First-principles data

Calculations on Sr2Mg3GaSn4 (P-4m2) with r2SCAN yield a ΔEf of -0.4 eV per atom.
With r2SCAN, we obtain for SrHf2S4 (Cmcm) a ΔEf of -1.9 eV per atom.